First-principles data

Calculations on La2Tc2Br [P6_3/mmc] with r2SCAN+rVV10 yield a cell volume per atom of 26.2 Å³/atom.
With r2SCAN+rVV10, we obtain for RbAuThTe3 [Cmcm] a cell volume per atom of 34.4 Å³/atom.
With r2SCAN, we obtain for Mg2Au4ZnSn [R-3m] a cell volume per atom of 18.0 Å³/atom.
With r2SCAN, we obtain for CaB2S4 [R-3] a cell volume per atom of 20.9 Å³/atom.
With r2SCAN, we obtain for Li4CaBi2 [R-3m] a cell volume per atom of 23.2 Å³/atom.
With r2SCAN, we obtain for Ti2CuAu2 [C2/m] a cell volume per atom of 15.9 Å³/atom.
Calculations on Sc4Pt7Ga6 [Im-3m] with r2SCAN yield a cell volume per atom of 16.4 Å³/atom.
Calculations on Tl2HgIn2Cl6 [P-1] with r2SCAN+rVV10 yield a cell volume per atom of 27.4 Å³/atom.
With r2SCAN, we obtain for LaIr2Al2 [I4/mmm] a cell volume per atom of 19.1 Å³/atom.
With r2SCAN+rVV10, we obtain for C12H14O7 [P21] a cell volume per atom of 8.6 Å³/atom.
With r2SCAN, we obtain for BaPt2Ga2 [Fddd] a cell volume per atom of 23.1 Å³/atom.
Calculations on Sr2PtAg2 [Cmcm] with r2SCAN yield a cell volume per atom of 26.7 Å³/atom.